DFT results

Task: estimate the DFT-r2SCAN result for tetragonal CaY4In5 [No. 123].
Answer: formation energy per atom -0.60 eV atom⁻¹

Q: What does DFT-r2SCAN give for monoclinic ScZr2 [No. 12]?
A: The formation energy per atom is 0.00 eV atom⁻¹.

Q: What does DFT-r2SCAN give for Y2RhAu3Ga4 [P-4m2]?
A: The formation energy per atom is -0.71 eV atom⁻¹.

Q: What does DFT-r2SCAN give for cubic Sr3CaNi [No. 221]?
A: The formation energy per atom is 0.06 eV atom⁻¹.

Q: What does r2SCAN+rVV10 give for LiNpSn2Br8 [P2/m]?
A: The formation energy per atom is -1.29 eV atom⁻¹.

Task: estimate the r2SCAN+U+rVV10 result for monoclinic NaFe2I8 [No. 12].
Answer: formation energy per atom -0.38 eV atom⁻¹

Task: estimate the r2SCAN+U result for monoclinic Co2P3O10 [No. 15].
Answer: formation energy per atom -2.07 eV atom⁻¹

Q: What does DFT-r2SCAN give for NiRh6Ir5 [Cmmm]?
A: The formation energy per atom is 0.00 eV atom⁻¹.